With HSE06 hybrid DFT, we obtain for Ga substituting for Pb in PbB4O7 (space group Pmn21) (1 in 4) a calculated widest DOS gap near the Fermi level EF of 2.033 eV, a calculated HOMO-LUMO gap of 2.033 eV, a total spin magnetic moment of the cell of 1 μ_B and a highest spin magnetic moment among all atomic sites of 0.271 μ_B.
Experiment gives SrFeO3 (Pm-3m) an ordered moment of 2.7 μB (perovskite, for Fe, 77 K, helical spin structure). Calculations on perovskite SrFeO3 with vdW-DF2 yield a mean density of states in a window of roughly ±0.4 eV centred on EF of 0.297 states/eV per atom, a spin polarization around the Fermi energy of -40.94 % and a highest spin magnetic moment among all atomic sites of 2.740 μ_B.
With r²SCAN+D3(BJ), we obtain for rhombohedral Y4RuCu2Zn (space group R-3m) (remark: doubtful: it includes the strain energy of another functional's geometry) a heat of formation of -0.32 eV atom⁻¹.
With TM, we obtain for the Ga(Zn) defect in hexagonal BaZnSn (space group P6_3/mmc) (1 in 8) a mean density of states in a window of roughly ±0.4 eV centred on EF of 0.438 states/eV per atom.
With PET-OMat-S (machine-learned potential), we obtain for triclinic SrCaPd2CuGe3 (space group P1) a G_VRH of 25.95 GPa, a VRH Young's modulus of 68.79 GPa, a frequency of the highest optical mode at Γ in the computed cell of 230.0 cm⁻¹, a Ca2Pd2CuGe3–Sr2Pd2CuGe3 mixing energy (Amm2 endmembers as reference) of 3.960 meV atom⁻¹, a νH of 0.325 and a polycrystalline longitudinal elastic wave velocity vl of 4.005 km s⁻¹.
Calculations on full-Heusler MnCu2In (110) (6.5 Å film) with AM05 (remark: doubtful) yield a mean density of states in a window of roughly ±0.2 eV centred on EF of 0.500 states/eV per atom.
Calculations on the C(Si)× defect (4-fold site) in monoclinic GeSi4C4Sn (space group Cm) (30-atom cell) with DFT (PBEsol) (remark: doubtful: the cells may differ in a second way, such as a distortion that only some of them made, so their differences needn't come from the stated change) yield a mean density of states in a window of roughly ±0.4 eV centred on EF of 0.106 states/eV per atom.
In the lab, undoped As2Se3 (amorphous) shows an optical gap of 1.7 eV (optical absorption edge). With HSE06 hybrid DFT, we obtain for the Te(As) defect (3-fold site) in monoclinic As2Se3 (space group C2/m) (8.33% Te) a calculated widest DOS gap near the Fermi level EF of 0.675 eV and a calculated HOMO-LUMO gap of 0.000 eV.
Calculations on a neutral S vacancy in CsBiSTe (space group R3m) (28-atom cell, from the pure elements) with DFT-LDA (remark: doubtful: it includes the strain energy of another functional's geometry) yield a defect formation enthalpy ΔHf of 2.49 eV.
With DFT (PBEsol), we obtain for monoclinic CdHg4S2Te3 (space group Cm) a cell volume per atom of 30.7 Å3/atom.
Calculations on triclinic Cd2SiGeP2As2 (space group P1) with DFT-LDA (remark: doubtful: it includes the strain energy of another functional's geometry) yield a CdSiPAs–CdGePAs mixing energy (Cc endmembers as reference) of -0.342 meV atom⁻¹.
Calculations on orthorhombic MnAl (100) (space group Pmma) (8.5 Å film) with HSE06 hybrid DFT yield a net spin moment of 1.74 Bohr magnetons per atom.